DFT results

formula  case  method  remark  initial-state C 1s binding-energy shift from the perfect crystal (mean over 11 atoms 3.1 Å from the defect's centre) [eV]
4H-CSi  S_C defect, 4H polytype, charge +2, on the C site with 4 Si at 1.88 to 1.90 Å  DFT-r2SCAN  such values missed their lab check  0.95